AlRhRuTi in P4mm by DFT-r2SCAN -> Hill shear modulus 111.9 GPa, Young's modulus (Voigt–Reuss–Hill average) 287.2 GPa, C11 358.4 GPa, C12 176.2 GPa, C13 127.6 GPa, C33 412.5 GPa